| Formula | Case | Method | Mean coordination bond length ⟨Ti–O(carboxyl)⟩ [Å] | Ti–water bond distance (avg.) [Å] | Count of donated hydrogen bonds to outer-sphere water | Number of hydrogen bonds accepted from outer-sphere water molecules |
|---|---|---|---|---|---|---|
| [Ti(C<sub>2</sub>O<sub>4</sub>)(H<sub>2</sub>O)<sub>4</sub>]⁺ in aqueous solution | octahedral, doublet, ligand bound by 2 carboxyl O; ligand, in any protonation state: oxalate | B3LYP-D4/C-PCM with 12 explicit outer waters | 2.048 | 2.070 | 8 | 4 |